ZrTeFI (P1) by GW (G0W0@PBE) → calculated band gap 1.58 eV